When the surface reaction HCOOH_ads → HCOO_ads + H_ads on Ru(0001) with 5.9 × 10¹⁴ cm⁻² of preadsorbed CH₃ (cell cross-section 1.02 nm^2) is calculated with harmonic transition-state theory on RPBE//rev-vdW-DF2, the 200 °C forward rate constant, log10(k/s⁻¹) is 12.1, the 300 °C forward rate constant, log10(k/s⁻¹) is 12.3, the 400 °C forward rate constant, log10(k/s⁻¹) is 12.5 and the log10 k_b (s⁻¹ per site, unit coverages) at 300 °C is 2.5.
We ran optB88-vdW//rev-vdW-DF2 on Si₂H₆ bound to the Si-terminated (210) face of HfSi (unit cell with b < c < a) (remark: the same calculation in rev-vdW-DF2 missed its lab check; an adsorbate has partly split) and found that its binding energy to the surface (negative if bound) is -1.92 eV and its ΔE_f [SiH₄(g)/H₂(g) reference] is -1.79 eV.